Experimentally, bulk TaSe2 (phase not stated) has a band gap of 0 eV (a metal, no gap). According to optB88-vdW, a sheet of TaSe2 (R-3m) (1 layer) has a calculated energy band gap of 0.0 eV.

According to hybrid DFT (HSE06), a (010)-oriented surface of TiZr2N (Immm) (4.1 Å film) has a calculated energy band gap of 0.0 eV.

At the hybrid DFT (HSE06) level, Hf4CoAg (P4/mmm) shows a calculated energy band gap of 0.0 eV.

At the HSE06+D3 level, a sheet of Bi2STeI2 (Pm) (3 layers) shows a calculated energy band gap of 1.2 eV.

At the hybrid DFT (HSE06) level, a (11-20)-oriented surface of Zn4AuHf (P6/mmm) (6.4 Å film) shows a calculated energy band gap of 0.0 eV.

According to DFT (r2SCAN), a (110)-oriented surface of LaCa3Ge2 (Pmc2_1) (8.5 Å film) has a calculated energy band gap of 0.0 eV.

According to HISS, a (010)-oriented surface of Sn5CdSe6 (C2/m) (6.3 Å film) has a calculated energy band gap of 0.0 eV.

At the WC level, Sr4Zn2As2BiSb (Cm) shows a calculated energy band gap of 0.3 eV.

According to hybrid DFT (HSE06), a (001)-oriented surface of BiScO4 (P2/c) (8.0 Å film) has a calculated energy band gap of 2.2 eV.

At the hybrid DFT (HSE06) level, a (101) film of Bi2Ti (about 9 Å thick, with Pb for the outermost Bi) shows a calculated energy band gap of 0.0 eV.

According to r2SCAN+D3(BJ), Al2TeSe4 (I4/m) has a calculated energy band gap of 1.7 eV.

According to HSE06+D3(BJ), Mo3TaSe2S4Te2 (Cm) has a calculated energy band gap of 0.0 eV.

At the r2SCAN+rVV10 level, a (10-11)-oriented surface of RhIr2Sc4 (R-3m) (7.6 Å film) shows a calculated energy band gap of 0.0 eV.

According to sX-LDA, Sr8SiGe3O16 (P1) has a calculated energy band gap of 5.3 eV.

At the r2SCAN+SOC level, In4ZnPd (P4/mmm) shows a calculated energy band gap of 0.0 eV.

At the hybrid DFT (HSE06) level, the (11-20) surface of CdHg3ZnTe5 (R3m) (6.8 Å film) shows a calculated energy band gap of 1.7 eV.

According to HISS, a (010)-oriented surface of Ga2In3P3Sb2 (Cm) (6.3 Å film) has a calculated energy band gap of 1.1 eV.

At the HSE06+D3 level, a sheet of InScS3 (Cmc2_1) (1 layer) shows a calculated energy band gap of 3.1 eV.

According to DFT (PBEsol), a (110)-oriented surface of Sn4Au2Pd (C2/m) (3.9 Å film) has a calculated energy band gap of 0.0 eV.

According to hybrid DFT (HSE06), a (11-20)-oriented surface of GaNiV (P-6m2) (4.1 Å film) has a calculated energy band gap of 0.0 eV.

According to rVV10, MnHf3Sc3TeSe (P-6) has a calculated energy band gap of 0.0 eV.

According to hybrid DFT (HSE06), a (110)-oriented surface of CdZr (P4/nmm) (8.7 Å film) has a calculated energy band gap of 0.0 eV.

According to HSEsol, MoCa2O5 (C2) has a calculated energy band gap of 4.5 eV.

According to PBEsol+D3, Al4GaInAs6 (Cm) has a calculated energy band gap of 1.0 eV.

According to hybrid DFT (HSE06), a (110)-oriented surface of AlZr3N (Cmcm) (6.4 Å film) has a calculated energy band gap of 0.0 eV.

At the HSEsol+SOC level, a (100)-oriented surface of SrB2C2 (P4/mbm) (5.4 Å film) shows a calculated energy band gap of 2.2 eV.

According to DFT (r2SCAN), a (010)-oriented surface of Al5Co6Ti (Cmmm) (18.1 Å film) has a calculated energy band gap of 0.0 eV.

At the hybrid DFT (HSE06) level, Al3Ag (P4/nmm) shows a calculated energy band gap of 0.0 eV.

When bulk ZnTe (zincblende, F-43m) is measured, the band gap is 2.28 eV (300 K). At the DFT (r2SCAN) level, a (110)-oriented surface of sphalerite zinc telluride (17.1 Å film) shows a calculated energy band gap of 2.1 eV.

When ZrGe2 (oC12 (ZrSi2), Cmcm) is measured, the band gap is 0 eV (a metal, no gap). At the hybrid DFT (HSE06) level, ZrGe2 (P21/m) shows a calculated energy band gap of 0.0 eV.

At the hybrid DFT (HSE06) level, V2TaN (C2/m) shows a calculated energy band gap of 0.0 eV.

According to HSE06+D3(BJ), a sheet of Sb3AsS6 (P21/m) (1 layer) has a calculated energy band gap of 1.6 eV.